Computed values

| crystal | symmetry | case | functional | result |
|---|---|---|---|---|
| orthorhombic NpGa2Si | Cmcm, No. 63 | - | r²SCAN | formation energy -0.43 eV per atom |
| cubic Ir3Ga | Pm-3m, No. 221 | - | r²SCAN | volume 14.2 Å³ per atom |
| Rh(100) surface kept at 330 K and dosed with copper at 0.05 ML/s | - | - | PBE barriers and bonds in kinetic Monte Carlo | log10 of the islands per cm² 12.88; seed left bare at 1 ML 7.47 % |
| GeH(CH3)2[N(CH3)2] (T = 350 °C) | - | - | B3LYP-D3(BJ) saddle energies with OrbMol vibrations in transition-state theory and a hole-coating simulation | log10 of the exposure that coats the hole, in Pa·s 1.98 |
| monoclinic HgSeSO7 | Pc, No. 7 | - | HSE06+D3 | volume 14.3 Å³ per atom |
| monoclinic Ba5Te2O11 | C2/m, No. 12 | interstitial hydrogen atom | the study of a defect (r²SCAN+rVV10, against HSE06's band edges) | defect's formation energy in mid-gap, under the growth that favours it 0.62 eV |
| hcp rhenium | - | - | GGA-PBE | net magnetic moment 0.00 μB per atom |
| HfN on 1.8 nm HfO2 and 0.5 nm SiO2, cap plane with 1 Sr, oxygen plane with 2 N | - | - | LDA | threshold voltage 0.261 V; log10 of the gate leakage -2.51 A/cm²; effective work function 4.46 eV; work of separation 6.64 J/m² |